Calculated properties

At the rev-vdW-DF2 level, subsurface interstitial N under the Al-terminated RuAl(100) surface (the most weakly bound atom of an adsorbed layer of 9.8 N atoms/nm² (7 per cell), with the others left on the surface, most stable site up to 2.15 Å deep) (remark: this method missed its lab check on pure metals) shows an energy relative to N on the surface of 1.21 eV.
At the rev-vdW-DF2 level, subsurface interstitial N under the Rh(111) surface (the most weakly bound atom of an adsorbed layer of 5.3 N atoms/nm² (3 per cell), with the others left on the surface, most stable site 2.15 to 4.3 Å deep) (remark: this method missed its lab check on pure metals) shows an energy relative to N on the surface of 1.84 eV.
According to r²SCAN+rVV10 on rescaled rev-vdW-DF2 geometries, N at a subsurface interstitial site of the Al/Sc-terminated Al3Sc(111) surface (the most weakly bound atom of an adsorbed layer of 4.6 N atoms/nm² (4 per cell), with the others left on the surface, most stable site 2.15 to 4.3 Å deep) (remark: the same calculation in rev-vdW-DF2 missed its lab check on pure metals) has an energy relative to N on the surface of 0.62 eV.